First-principles data

We ran r²SCAN+rVV10 on Ba2AgAlSi2 (P-4m2) and found that its density is 5.00 g/cm3, its cohesive energy is 3.89 eV atom⁻¹ and its N(E$_F$) is 0.132 per eV per atom.
We ran r²SCAN on Tb$_2$Ni$_2$B$_2$C$_2$H (Pm, #6) (no spin) and found that its density is 8.14 g/cm3 and its N(E$_F$) is 0.265 per eV per atom.
When SrSnF6 (R-3) is calculated with r²SCAN, the density is 5.05 g/cm3 and the cohesive energy is 4.61 eV atom⁻¹.
When Th$_3$Ga$_4$ (Immm, #71) is calculated with GGA-PBE, the density is 9.43 g/cm3, the energy relative to the most stable decomposition products is 2 meV per atom, the cohesive energy is 4.76 eV atom⁻¹ and the N(E$_F$) is 0.71 per eV per atom.
We ran r²SCAN on ScRhGe (Pnma, #62) and found that its density is 7.34 g/cm3, its energy relative to the most stable decomposition products is -61 meV per atom, its cohesive energy is 5.50 eV atom⁻¹ and its N(E$_F$) is 0.34 per eV per atom.
In experiments on K2ZnO2 (Ibam), the density is 3.36 g/cm³ (orthorhombic). When K$_2$ZnO$_2$ (Ibam, #72) is calculated with r²SCAN, the density is 3.49 g/cm3, the energy relative to the most stable decomposition products is -18 meV per atom and the cohesive energy is 3.25 eV atom⁻¹.
When NaInO$_2$ (R$\bar{3}$m, #166) is calculated with r²SCAN, the density is 5.70 g/cm3, the energy relative to the most stable decomposition products is -171 meV per atom and the cohesive energy is 4.17 eV atom⁻¹.
When SrN2 (I4/mmm) is calculated with r²SCAN, the density is 4.15 g/cm3, the energy relative to the most stable decomposition products is -185 meV per atom, the cohesive energy is 4.44 eV atom⁻¹ and the N(E$_F$) is 0.04 per eV per atom.
When Rb$_2$SbF$_5$ (Cmcm, #63) is calculated with r²SCAN, the density is 4.32 g/cm3, the energy relative to the most stable decomposition products is -57 meV per atom and the cohesive energy is 3.88 eV atom⁻¹.
We ran r²SCAN on Ca$_3$Y$_2$O$_6$ (C2/m, #12) and found that its density is 3.96 g/cm3 and its cohesive energy is 6.29 eV atom⁻¹.
We ran r²SCAN on Ti$_2$Ag$_2$O (P$\bar{3}$m1, #164) and found that its density is 7.60 g/cm3, its cohesive energy is 4.60 eV atom⁻¹ and its N(E$_F$) is 0.586 per eV per atom.
When K$_2$PdF$_4$ (P4/mmm, #123) (no spin) is calculated with r²SCAN+rVV10, the density is 3.51 g/cm3 and the cohesive energy is 3.81 eV atom⁻¹.
When YNbO4 (I41/a) is measured, the density is 5.7 g/cm³ (fergusonite, tetragonal, natural mineral). When tetragonal YNbO$_4$ is calculated with BEEF-vdW, the density is 5.30 g/cm3.
When SmNiGe (P4/nmm, #129) is calculated with r²SCAN, the density is 8.11 g/cm3, the energy relative to the most stable decomposition products is 26 meV per atom and the N(E$_F$) is 0.91 per eV per atom.
When SnTe3O8 (Ia-3) is measured, the density is 6.04 g/cm³ (cubic, calculated from lattice parameter, X-ray density). We ran r²SCAN on SnTe$_3$O$_8$ (Ia$\bar{3}$, #206) and found that its density is 5.87 g/cm3 and its cohesive energy is 4.01 eV atom⁻¹.
We ran r²SCAN+rVV10 on BiMgAsTe$_4$ (P2$_1$/m, #11) and found that its density is 6.14 g/cm3, its energy relative to the most stable decomposition products is 45 meV per atom and its cohesive energy is 2.83 eV atom⁻¹.